{"formula": "BiCo₂MgO₆", "sg": "R3", "xc": "r2SCAN meta-GGA", "cell length a [Å]": 5.180, "unit-cell edge length c [Å]": 13.00, "mass density [g cm⁻³]": 7.375, "mean nearest-neighbour distance [Å]": 1.952, "min. Mg–1NN distance [Å]": 2.086, "maximum first-shell Mg–neighbour separation r_max [Å]": 2.124}
{"formula": "AlIn₆Sb₇", "sg": "R3", "xc": "DFT-LDA", "remark": "without LO-TO splitting", "highest phonon wavenumber at q = 0 (without LO–TO splitting) [cm⁻¹]": 298}
{"formula": "F₆OsRb", "sg": "R3̄m", "xc": "MS-B86bl", "volume [Å³ per atom]": 19.7}
{"formula": "CNNaO", "sg": "Cmcm", "case": "with the lattice vectors of AgNCO", "xc": "rVV10", "isotropic shear modulus μ (Hill approximation) [GPa]": 12.61, "VRH Young's modulus [GPa]": 31.21, "VRH Poisson's ratio": 0.238}
{"formula": "Ir2Ni", "sg": "Cmcm", "xc": "PBEsol+DMFT", "computed energy band gap [eV]": 0.00}
{"formula": "Co₇Rh", "sg": "Fm3̄m", "xc": "r2SCAN meta-GGA", "remark": "doubtful: it includes the strain energy of another functional's geometry", "E_form [eV per atom]": 0.00}
{"formula": "Zn2Cd2SSe3", "sg": "P-421m", "xc": "MS2", "remark": "doubtful: it includes the strain energy of another functional's geometry", "E_form [eV per atom]": -0.63}
{"formula": "BiS₃Sc", "sg": "R3c", "xc": "DFT-LDA", "remark": "doubtful: it includes the strain energy of another functional's geometry", "E_form [eV per atom]": -1.23}